Simulation summary

| Formula | Space group | System | Functional | Remark | Result |
|---|---|---|---|---|---|
| aluminium nitride | - | Va_Al-Hf_Al associate, spin-1/2 center with charge -1 and roughly C1 symmetry | HSE | - | net spin on all the Al atoms 0.01 electrons; net spin on all the Hf atoms 0.00 electrons; net spin on all the N atoms 0.99 electrons |
| alpha-aluminum(III) oxide | R3̄c | Zn_Al-Zn_Al associate, charge state 0, S = 1, approximately Ci symmetry | PBEsol on HSE06 geometries | HSE06, which gave the structure, may spread the hole too far | net spin on all the Al atoms 0.00 electrons; net spin on all the O atoms 1.76 electrons; net spin on all the Zn atoms 0.24 electrons |